Relaxed structures from a DFT study of the recoil ejection of F from the surface of initially bare Ge(100), with buckled dimers (p(2×2)), then modified (added F: 4.7 per nm²)

They can include metastable forms, forms that only their symmetry keeps from distorting, and reference structures, such as a clean host or a free molecule. Many lattices were held, and may come from another functional. Learned potentials proposed many of the starting structures, and made any amorphous part.

A slab (6 F, 56 Ge and 16 H atoms), relaxed in r2SCAN with the first 32 atoms held:
78
Lattice="11.3135 0 0 0 11.3135 0 0 0 24.9" pbc="T T F"
H 3.683 0.842 2.007
H 9.322 0.855 2
H 4.815 1.974 2.007
H 10.459 1.992 2
H 0.855 3.665 2
H 6.498 3.683 2.007
H 1.992 4.802 2
H 7.63 4.815 2.007
H 3.665 6.511 2
H 9.34 6.498 2.007
H 4.802 7.649 2
H 10.472 7.63 2.007
H 0.842 9.34 2.007
H 6.511 9.322 2
H 1.974 10.472 2.007
H 7.649 10.459 2
Ge 2.828 0 2.938
Ge 8.485 0 2.938
Ge 0 2.828 2.938
Ge 5.657 2.828 2.938
Ge 2.828 5.657 2.938
Ge 8.485 5.657 2.938
Ge 0 8.485 2.938
Ge 5.657 8.485 2.938
Ge 1.414 1.414 4.353
Ge 7.071 1.414 4.353
Ge 4.243 4.243 4.353
Ge 9.899 4.243 4.353
Ge 1.414 7.071 4.353
Ge 7.071 7.071 4.353
Ge 4.243 9.899 4.353
Ge 9.899 9.899 4.353
Ge 11.29 0.019 5.767
Ge 2.812 2.845 5.755
Ge 8.501 2.812 5.768
Ge 0.013 5.643 5.763
Ge 5.637 5.68 5.767
Ge 2.844 8.469 5.769
Ge 8.467 8.503 5.763
Ge 5.678 11.293 5.762
Ge 4.243 1.415 7.101
Ge 7.069 4.25 7.117
Ge 9.898 7.072 7.117
Ge 1.407 9.902 7.117
Ge 1.416 4.241 7.233
Ge 9.888 1.408 7.261
Ge 4.249 7.082 7.261
Ge 7.076 9.894 7.251
Ge 5.674 2.796 8.494
Ge 8.487 5.656 8.505
Ge 0 8.483 8.505
Ge 2.861 11.296 8.493
Ge 8.454 0.012 8.727
Ge 0.007 2.836 8.692
Ge 2.821 5.649 8.692
Ge 5.645 8.516 8.727
Ge 1.467 1.364 10.038
Ge 4.293 4.19 10.04
Ge 9.847 4.281 10.041
Ge 7.115 7.019 10.042
Ge 1.375 7.123 10.04
Ge 9.95 9.855 10.041
Ge 6.893 1.375 10.09
Ge 4.283 10.077 10.09
Ge 3.609 2.048 10.967
Ge 7.962 3.261 11.225
Ge 2.395 9.008 11.223
Ge 6.221 5.086 11.257
Ge 10.805 6.165 11.276
Ge 9.013 7.957 11.274
Ge 0.571 10.749 11.252
Ge 5.308 0.348 11.787
F 8.376 2.838 12.886
F 5.724 5.458 12.908
F 11.288 5.683 12.9
F 8.556 8.412 12.913
F 2.814 8.595 12.885
F 0.198 11.248 12.902
